First-principles data

When the Ba4SrSn5O15 (001) surface [P4/mmm, No. 123] (outermost layer BaO, subsurface SnO2, BaO, SnO2, BaO, SnO2 and BaO, from the bulk band edges) is calculated with HSE06, the ionization energy is 4.62 eV.